GePb3 in P-4m2, at 2 GPa / DFT-PBE / dilatation ΔV/V: -5.739 %
layered perovskite MoSr2O4, under an applied pressure of 2 GPa / DFT-PBEsol / dilatation ΔV/V: -1.288 %